First-principles data

HSE06 gives Nb2BiKO7 (P1, #1) a cell volume per atom of 15 Å^3/atom.